{"compound": "GeLi₂O₄Zn", "space_group": "Pc", "system": "(10-2) face", "method": "r2SCAN+rVV10", "surface energy [J/m²]": 1.3}
{"compound": "Na₂MgSn intermetallic", "space_group": "P6₃/mmc", "system": "(0001) face", "method": "r2SCAN+rVV10", "surface energy [J/m²]": 0.3}
{"compound": "Ge₂Te₃", "space_group": "P-31m", "system": "(10-12) face", "method": "r2SCAN+rVV10", "surface energy [J/m²]": 0.3}
{"compound": "TaW₇ intermetallic", "space_group": "P4/mmm", "system": "(100) face", "method": "DFT (r2SCAN)", "surface energy [J/m²]": 3.5}
{"compound": "Hf3Ga3C5", "space_group": "P63/mmc", "system": "(0001) surface", "method": "DFT (r2SCAN)", "surface energy [J/m²]": 0.8}
{"compound": "BeGeLi₂O₄", "space_group": "I-4", "system": "(100) face", "method": "DFT (r2SCAN)", "surface energy [J/m²]": 1.5}
{"compound": "CaSnO₃ (calcium tin oxide)", "space_group": "R-3", "system": "(0001) face", "method": "DFT (r2SCAN)", "surface energy [J/m²]": 0.9}
{"compound": "GeNiSb", "space_group": "P2₁/c", "system": "(100) face, different cut, spin-unpolarized", "method": "r2SCAN+rVV10", "surface energy [J/m²]": 1.2}
{"compound": "Y₃Ag₃Ga₈ intermetallic", "space_group": "Immm", "system": "(011) face", "method": "DFT (r2SCAN)", "surface energy [J/m²]": 1.1}
{"compound": "As₈AuO₃₂Sr₃Zr₄", "space_group": "P1", "system": "(101) face", "method": "DFT (PBEsol)", "remark": "may be polar", "surface energy [J/m²]": 0.5}
{"compound": "MnAm₂N₃ (manganese americium nitride)", "space_group": "Immm", "system": "(103) face", "method": "DFT (r2SCAN)", "surface energy [J/m²]": 1.5}
{"compound": "Sc3AlN", "space_group": "Pm-3m", "system": "(210) surface", "method": "DFT (r2SCAN)", "surface energy [J/m²]": 1.9}
{"compound": "PrFeGe₃ (praseodymium iron germanide)", "space_group": "I4mm", "system": "(112) face", "method": "DFT (r2SCAN)", "surface energy [J/m²]": 1.0}
{"compound": "LaYO₂ (lanthanum yttrium oxide)", "space_group": "R-3m", "system": "(11-23) face", "method": "DFT (r2SCAN)", "surface energy [J/m²]": 0.8}
{"compound": "Ag₂Ga₂S₃Te", "space_group": "C2", "system": "(101) face", "method": "DFT (r2SCAN)", "surface energy [J/m²]": 0.4}
{"compound": "La₃Au₇Ge₄ (lanthanum gold germanide)", "space_group": "C2/m", "system": "(20-1) face", "method": "DFT (r2SCAN)", "surface energy [J/m²]": 0.8}
{"compound": "Al₁₂MgO₂₄Se₂Sr₇", "space_group": "R3m", "system": "(12-32) face", "method": "DFT (r2SCAN)", "surface energy [J/m²]": 1.3}
{"compound": "Ba₃Lu₂O₆ (barium lutetium oxide)", "space_group": "I4/mmm", "system": "(101) face", "method": "DFT (r2SCAN)", "surface energy [J/m²]": 0.8}
{"compound": "Ti₈O₉ (titanium oxide)", "space_group": "C2/m", "system": "(11-1) face", "method": "DFT (r2SCAN)", "surface energy [J/m²]": 1.4}
{"compound": "GeO₅Sr₃", "space_group": "I4cm", "system": "(100) face", "method": "DFT (r2SCAN)", "surface energy [J/m²]": 1.0}
{"compound": "ErWC₂ (erbium tungsten carbide)", "space_group": "R-3m", "system": "(10-14) face", "method": "DFT (r2SCAN)", "surface energy [J/m²]": 1.1}
{"compound": "UMn₄Al₈ intermetallic", "space_group": "I4/mmm", "system": "(100) face", "method": "DFT (r2SCAN)", "surface energy [J/m²]": 1.5}
{"compound": "Au₂CdO₄Si", "space_group": "I-4", "system": "(211) face", "method": "DFT (r2SCAN)", "surface energy [J/m²]": 0.2}
{"compound": "Zr6CoSb2", "space_group": "P-62m", "system": "(11-20) surface, no spin", "method": "DFT (r2SCAN)", "surface energy [J/m²]": 1.6}
{"compound": "Cd₂Mg₂SeTe₃", "space_group": "P-4m2", "system": "(112) face", "method": "r2SCAN+rVV10", "surface energy [J/m²]": 0.5}
{"compound": "Hf4Co2In3Ga2", "space_group": "P2/m", "system": "(10-1) surface", "method": "DFT (r2SCAN)", "surface energy [J/m²]": 1.3}
{"compound": "AuCu3-type LuPt₃", "system": "(111) face", "method": "DFT (r2SCAN)", "surface energy [J/m²]": 1.9}
{"compound": "Ag₂HgSnS₄ (silver mercury tin sulfide)", "space_group": "I-42m", "system": "(101) face", "method": "DFT (r2SCAN)", "surface energy [J/m²]": 0.3}
{"compound": "Bi3TeSe6", "space_group": "P21/m", "system": "(001) surface", "method": "r2SCAN+rVV10", "surface energy [J/m²]": 0.3}
{"compound": "MoCoP₂ (molybdenum cobalt phosphide)", "space_group": "P6₃/mmc", "system": "(10-10) face, treated as non-magnetic", "method": "DFT (r2SCAN)", "surface energy [J/m²]": 2.1}
{"compound": "O₂Si", "space_group": "C2/m", "system": "(110) face", "measured": "O2Si (phase not stated): mean surface energy = 0.3 J/m²", "method": "r2SCAN+rVV10", "remark": "may be polar", "surface energy [J/m²]": 1.4}
{"compound": "Li3PS4", "space_group": "Pmn21", "system": "(010) surface", "method": "DFT (r2SCAN)", "surface energy [J/m²]": 0.3}